Calculated properties

When the (001) facet of CoSc5S4 (#87) is calculated with PET-MAD, on structures that it relaxed and DFT didn't (remark: on (001), N next to Co and Sc, H to Co), the MLIP activation barrier E_a for dissociation of adsorbed NH3 at MLIP-optimized geometries is 0.46 eV and the NH3 dissociation TS energy from a machine-learning potential on structures it optimized is -0.45 eV.
When the (0001) facet of Dy3Co11B4 (#191) is calculated with PET-MAD, on structures that it relaxed and DFT didn't (remark: on the Co side of (0001), next to Co), the MLIP activation barrier E_a for dissociation of adsorbed NH3 at MLIP-optimized geometries is 0.56 eV, the NH3 dissociation TS energy from a machine-learning potential on structures it optimized is -0.63 eV and the dissociative adsorption energy of NH3 with fragments on neighboring sites, relaxed and evaluated with a machine-learned potential is -2.10 eV.